Calculated properties

SrMn2Co2Ge3 [P4mm] by DFT (r2SCAN) (remark: the magnetic order is undecided) => largest atom-resolved magnetic moment 3.78 μB, J_s 0.00 T, magnitude of the spin polarization at the Fermi level 0.00 %, min(E_non-FM) − E_FM -33 meV per magnetic atom
Mn2GeSe5 [P-1, No. 2] by r²SCAN+rVV10 => largest atom-resolved magnetic moment 4.03 μB, J_s 0.52 T, magnitude of the spin polarization at the Fermi level 88 %, min(E_non-FM) − E_FM 18 meV per magnetic atom